Calculated properties

Calculations on Ba3Ta4O12 in Im-3m with r2SCAN yield a wavelength at the reflectance minimum of 600 nm and a reflectance at the dip minimum of 0.0 %.

With r2SCAN, we obtain for Ta<sub>4</sub>Sr<sub>3</sub>O<sub>12</sub> in No. 204 a wavelength at the reflectance minimum of 570 nm and a reflectance at the dip minimum of 0.0 %.

Calculations on InNi<sub>2</sub>O<sub>4</sub> in No. 227 with r2SCAN+U yield a wavelength at the reflectance minimum of 600 nm and a reflectance at the dip minimum of 5 %.

Calculations on PtV<sub>3</sub>C in No. 166 with r2SCAN yield a wavelength at the reflectance minimum of 500 nm and a reflectance at the dip minimum of 50 %.